Calculated properties

r²SCAN+rVV10 predicts that Cs2CuBr4 (Pnma) has a density ρ of 4.25 g/cm^3, an energy relative to competing phases of 9 meV atom⁻¹ and a cohesive energy of the solid of 3.02 eV atom⁻¹.